Calculated properties

Crystal & Space group & Method & Result \\
\hline
Cu3PS4 & Pmn21 & HSE06 & computed minimum direct band gap 2.52 eV; calculated density 4.13 g/cm3; ΔE vs. competing phases -92 meV per atom \\
SbO₅SF & P2₁/c, no. 14 & HSE06 & computed minimum direct band gap 4.84 eV \\
Cd₃I₅ & C2/m, no. 12 & HSE06 & computed minimum direct band gap 2.60 eV \\
HfAlLaCaO₆ & P2₁, no. 4 & HSE06 & computed minimum direct band gap 6.69 eV \\